compound & symmetry & functional & result \\
\hline
L11 PtCu & R-3m & DFT (PBEsol) & mean density of states in a window of roughly ±0.4 eV centred on E_F 0.514 states/eV per atom \\
In-Sn compound InSn & No. 123 & WC & mean density of states in a window of roughly ±0.2 eV centred on E_F 0.501 states/eV per atom; mean Fermi speed 10.85 10⁵ m/s \\